{"formula": "NbW2Co4", "sg": "I4mm, #107", "xc": "DFT-PBEsol", "electronic density of states near the Fermi level (within about 0.2 eV) [states/eV per atom]": 1.263, "DOS spin polarization near EF [%]": -26.21, "maximum local spin moment [μB]": 1.353}
{"formula": "Li4MnVAs3O12", "sg": "P1, #1", "xc": "SOGGA", "volume [Å^3/atom]": 12.1}
{"formula": "potassium hexafluorobismuthate (KBiF6)", "sg": "R-3, #148", "xc": "DFT-PBEsol", "me* [m_0]": 1.10}
{"formula": "Au7In2Ga2", "sg": "C2/m, #12", "xc": "DFT-r2SCAN", "electronic density of states near the Fermi level (within about 0.4 eV) [states/eV per atom]": 0.268}